Simulation summary

NiTi(010) (P21/m), slab thickness = 9.9 Å by CHGNet 0.3.0 (machine-learned potential) -> γ_surf 1.28 J m⁻²
rhombohedral Sb (R-3m), (0001) surface, 7.4 Å film by DFT (LDA) -> γ_surf 0.37 J m⁻²
Ge3Si2C(11-20) (P3m1), slab thickness = 7.4 Å by PET-OMAD-S (machine-learned potential) -> γ_surf 0.95 J m⁻²
SrCd2As2 (P-3m1), (0001) surface, 22.0 Å film by revTPSS (remark: doubtful: it includes the strain energy of another functional's geometry) -> γ_surf 0.51 J m⁻²
CdZnSe2 (P3m1), (11-20) surface, 4.1 Å film by DFT-PBEsol -> γ_surf 0.27 J m⁻²
Mg2SnS3(10-10) (P-3m1), slab thickness = 16.4 Å by WC (remark: doubtful: it includes the strain energy of another functional's geometry) -> γ_surf 0.94 J m⁻²
MoN(10-10) (P63/mmc), slab thickness = 7.4 Å by PET-OMat-S (machine-learned potential) -> γ_surf 1.72 J m⁻²
CrCS (Pmn21), (100) surface, 5.8 Å film by DFT-PBEsol (remark: doubtful: the cells may differ in a second way, such as a distortion that only some of them made, so their differences needn't come from the stated change) -> γ_surf 0.69 J m⁻²